Calculated properties

- In3AlP3Sb [#25]: revTPSS theoretical minimum direct band gap 0.582 eV
- SnGe [F-43m], +4.5% biaxial strain in the (001) plane, other dimensions held: PBEsol (remark: doubtful) electron-phonon resistivity at 300 K 21.0 μΩ cm
- BaAu2Sn2 [#139]: HSE12s B_0 61 GPa
- In3Al2P5 [#119]: r2SCAN lattice parameter a 4.050 Å, c-axis length 28.70 Å, ρ 3.904 g/cm3, nearest-neighbor distance averaged over all atoms 2.467 Å, shortest bond length from In to its first coordination sphere 2.534 Å, longest In–X distance (X = first-shell neighbor) 2.544 Å
- Sc2BN3 [C2/m]: BEEF-vdW mean atomic volume 11.1 Å³/atom
- SrPd2Ga3 [#191]: PBEsol DOS within ~0.2 eV of E_F 0.559 states/eV per atom, polycrystalline shear modulus in the Voigt-Reuss-Hill approximation 41.58 GPa, Hill-averaged Young's modulus 109.0 GPa, single-crystal elastic constant C11 136.3 GPa, single-crystal elastic constant C12 54.52 GPa, single-crystal elastic constant C13 78.54 GPa
- CdZn5S4Se2 [#156]: PBEsol formation enthalpy -0.73 eV per atom
- BeGaAlTe4 [I-4]: GW (G0W0 from PBEsol) theoretical minimum direct band gap 2.432 eV
- YGa4AlAs6 [#156]: PBEsol hole conductivity effective mass (directional harmonic mean) 0.216 m_e
- AgCl3 [#166]: GFN1-xTB (tight binding) mean atomic volume 25.9 Å³/atom
- AlB3N4 [#115], +2.4% biaxial strain in the (001) plane: GFN1-xTB (tight binding) E_strained − E_unstrained 14.27 meV atom⁻¹, half-trace of the in-plane stress tensor (compression negative) 12.81 GPa
- Ti2Pt2SiGe [#115]: PET-OMAD-S (machine-learned potential) transverse wave speed c_T in a polycrystalline solid 2.580 km/s, Debye temperature (elastic) 335.3 K